{"formula": "gaseous Pt(OAc)", "case": "name: (acetato)platinum", "xc": "ωB97M-V//ωB97X-D3(BJ)", "Pt 6s share of the extra electron's orbital in the rearranged anion [%]": 50, "Pt 5d share of the extra electron's orbital in the rearranged anion [%]": 44, "root-mean-square radius of the extra electron's orbital in the rearranged anion [Å]": 1.6}